DFT results

| Crystal | Symmetry | Theory | Lowest optical-branch frequency at the BZ center (negative for an imaginary mode) [cm^-1] |
|---|---|---|---|
| NbTa7 | P4/mmm | HSE06 hybrid DFT | 88.65 |